DFT results

CaPbMo2O8 (space group I-4) | BEEF-vdW | lowest Γ-point phonon frequency excluding acoustic modes (imaginary reported as negative) 75.49 cm-1 | threshold energy for strong absorption (10 per micrometer) 3.261 eV | 589 nm reflectivity 17.53 % | refractive index n (λ = 589 nm) 2.440 | imaginary part of the refractive index at 589 nm 0.000 | refractive index n (λ = 193 nm) 2.485
In2Sn2Te5 (space group P-3m1), P-3m1-ordered, unlike-pair fraction 0% | DFT-HSE06 (remark: doubtful: it includes the strain energy of another functional's geometry) | total energy minus that of the P-3m1 configuration in which 29% of pairs are unlike 6.600 meV atom⁻¹
HgSe7TeZn7 (space group P3m1), ε_[0001] = +1%, uniaxial | DFT-r2SCAN | energy relative to the unstrained structure 0.710 meV atom⁻¹ | stress along the uniaxial loading direction (positive for tension) 0.985 GPa
Al6Cu3Ru (space group P3m1) | DFT-r2SCAN | density of states N(E) averaged over approximately EF ± 0.2 eV 0.194 states/eV per atom
Ne (space group Fm-3m) | DFT-PBEsol (remark: doubtful) | directionally averaged hole effective mass (harmonic mean) 5.531 m0
SeZn | WC | bulk modulus B0 67 GPa [experimental value: bulk modulus 62.4 GPa (zincblende)]
SnZnSSe (space group P3m1) | rev-vdW-DF2 | formation enthalpy -0.5 eV per atom
Ba2F2O2Pd (space group I4/mmm) | DFT-PBEsol | formation enthalpy -2.5 eV per atom
Li3MgPt4Zn4 (space group Cm) | DFT-HSE06 | density of states N(E) averaged over approximately EF ± 0.4 eV 0.204 states/eV per atom
FeSi (space group P2_1/c) | DFT-r2SCAN | lattice parameter along the a axis 4.331 Å | cell length b 4.401 Å | length of lattice vector c 5.150 Å | D_calc 6.442 g/cm³ | mean NN distance 2.298 Å | β (conventional cell) 118.2 degrees [experimental value: FeSi (cubic, P213): density 6.09 g/cm³ (theoretical density)]
Pb7STe6 (space group C2/m), +1% equibiaxial strain in (001), other strain components zero | DFT-PBEsol (remark: doubtful) | directionally averaged hole effective mass (harmonic mean) 0.115 m0
C2H6Br5SeTa (space group Cmc2_1), +0.8% biaxial strain parallel to (100) | PET-OMAD-S+D3(BJ) (machine-learned potential) | cell volume per atom 18 Å^3/atom